First-principles data

* the reactant complex of the gas-phase protolysis NbH3Cp2 + HCl → NbH3CpCl + CpH, singlet: PBE0-D3(BJ)//ωB97X-D3(BJ) (remark: not checked against measurements) H − H(separated reactants) at 298 K -33.4 kJ mol⁻¹
* an intermediate of the gas-phase insertion RhCl3 + SiHCl → Rh(SiHCl2)Cl2, singlet, with both the old and the new bonds: PBE0-D3(BJ)//ωB97X-D3(BJ) (remark: not checked against measurements; a ground state's spin is unsure) H − H(separated reactants) at 298 K -381.5 kJ mol⁻¹
* an intermediate of the gas-phase ligand exchange WO2Cl2 + BBr3 → WO2BrCl + BBr2Cl, singlet, with both the old and the new bonds: PW6B95-D3(BJ)//ωB97X-D3(BJ) (remark: not checked against measurements) H − H(separated reactants) at 298 K 24.7 kJ mol⁻¹
* intermediate formed when Sn(C2H5)Cl undergoes gas-phase ligand exchange with Zn(C2H5)2 to yield Sn(C2H5)2 and Zn(C2H5)Cl, 2S+1 = 1, bonds present: old and new, off-path structure: ωB97M-V//ωB97X-D3(BJ) (remark: not checked against measurements) H − H(separated reactants) at 298 K -61.7 kJ mol⁻¹
* product complex for the gas-phase ligand-exchange reaction VCl4 + AlI3 → VCl3I + AlClI2, total electron spin 1/2: PBE0-D3(BJ)//ωB97X-D3(BJ) (remark: not checked against measurements) H − H(separated reactants) at 298 K -64.0 kJ mol⁻¹
* the reactant complex of the gas-phase reaction Hf(CH3O)(MeCp)2(CH3) + B(OH)(OSiH3)2 → Hf(OB(OSiH3)2)(CH3O)(MeCp)2 + CH4, singlet; second reactant: a molecular model of boron's hydroxyl; surface modeled: silica: ωB97M-V//ωB97X-D3(BJ) (remark: not checked against measurements) H − H(separated reactants) at 298 K -74.5 kJ mol⁻¹
* gas-phase SnH3(CH3)···AlH3 adduct formed prior to ligand exchange to SnH4 and AlH2(CH3), singlet state: r2SCAN-D4//ωB97X-D3(BJ) (remark: not checked against measurements) H − H(separated reactants) at 298 K -40.8 kJ mol⁻¹
* the reactant complex of the gas-phase ligand exchange InH2(CH3) + BH3 → InH3 + BH2CH3, singlet: ωB97M-V//ωB97X-D3(BJ) (remark: not checked against measurements) H − H(separated reactants) at 298 K -134.9 kJ mol⁻¹
* reactant complex of the gas-phase oxidative addition Ir(C2H4)Cp + N2H4 → Ir(C2H4)(NH2)2Cp, singlet state: r2SCAN-D4//ωB97X-D3(BJ) (remark: not checked against measurements) H − H(separated reactants) at 298 K -136.4 kJ mol⁻¹
* intermediate formed when NbI5 undergoes gas-phase ligand exchange with Al(CH3)2Cl to yield NbClI4 and Al(CH3)2I, on the singlet surface, new bonds made with the old ones still present: PBE0-D3(BJ)//ωB97X-D3(BJ) (remark: not checked against measurements) H − H(separated reactants) at 298 K -83.9 kJ mol⁻¹
* the reactant complex of the gas-phase protolysis Hf(NH2)F3 + NH3 → Hf(NH2)2F2 + HF, singlet: PW6B95-D3(BJ)//ωB97X-D3(BJ) (remark: not checked against measurements) H − H(separated reactants) at 298 K -84.4 kJ mol⁻¹
* intermediate of the gas-phase abstraction RhCl3 + GeH3 → RhCl2 + GeH3Cl, doublet, old and new bonds simultaneously present: PW6B95-D3(BJ)//ωB97X-D3(BJ) (remark: not checked against measurements; a ground state's spin is unsure) H − H(separated reactants) at 298 K -248.1 kJ mol⁻¹